Q: What does the study of a defect (r2SCAN, against HSE06's band edges) give for a substitutional Be impurity at the Al site (BeAl) in GaAl$_3$P$_4$ [No. 215]?
A: The ΔH$_f$ of the defect at E$_F$ = E$_{VBM}$ + E$_g$/2 in its most favorable growth limit is 0.34 eV.

Task: estimate the the study of a defect (r2SCAN, against HSE06's band edges, with one trapped carrier's self-interaction removed) result for a Na interstitial defect ($\mathrm{Na_{i}}$) in calciotantite (CaTa$_4$O$_{11}$).
Answer: ΔH$_f$ of the defect at E$_F$ = E$_{VBM}$ + E$_g$/2 in its most favorable growth limit -1.31 eV and mid-gap formation enthalpy ΔH$_f$ of the Na interstitial (Δμ_Na = 0 relative to the element) -2.85 eV

Task: estimate the the study of a defect (r2SCAN+rVV10, against HSE06's band edges) result for interstitial O in Hg2Cd2ZnSe5 [I-4m2].
Answer: ΔH$_f$ of the defect at E$_F$ = E$_{VBM}$ + E$_g$/2 in its most favorable growth limit 1.54 eV and energy to form the interstitial from its elemental reservoir at a mid-gap Fermi level -0.13 eV

Q: What does the study of a defect (r2SCAN, against HSE06's band edges) give for a Mg interstitial defect ($\mathrm{Mg_{i}}$) in Zn$_2$HfO$_4$ [No. 12]?
A: The ΔH$_f$ of the defect at E$_F$ = E$_{VBM}$ + E$_g$/2 in its most favorable growth limit is 0.20 eV and the energy to form the interstitial from its elemental reservoir at a mid-gap Fermi level is -2.48 eV.